Computed values

- orthorhombic Hg3SeTe2 [C222]: r2SCAN V/N 30.0 Å³ per atom
- rhombohedral Mn2SeTe [R3m]: MACE-MPA-0 (machine-learned potential) (remark: not the ground state) formation energy from the elements -0.27 eV per atom
- monoclinic Hf2Ti3B2C3 [Cm]: LDA (remark: doubtful: it includes the strain energy of another functional's geometry) formation energy from the elements -0.67 eV per atom
- orthorhombic TaHf2NbSi4 [Pmmm]: PET-MAD-S 1.6 (machine-learned potential) (remark: without LO-TO splitting) maximum zone-center phonon frequency (no LO-TO splitting) 368 cm^-1
- rhombohedral Nb2Cu3Ag [R-3m]: PBE theoretical density 8.957 g/cm³, nearest-neighbor distance averaged over all atoms 2.642 Å, unit-cell parameter a 4.989 Å, cell length c 12.49 Å, average Cu-site bond length (12 nearest neighbors) 2.729 Å
- cubic Ba2NdIn [Fm-3m]: r2SCAN magnetic moment per atom 1.20 Bohr magnetons per atom
- monoclinic MgSc6HfO12 [C2]: LDA electron band mass 0.72 m0
- orthorhombic TaNbP2 [Imm2], +4.5% strain along the [010] axis, no transverse cell relaxation: r2SCAN nearest-neighbor distance averaged over all atoms 2.562 Å, shortest bond length from P to its first coordination sphere 2.550 Å, distance from phosphorus to the furthest atom in its first coordination sphere 2.588 Å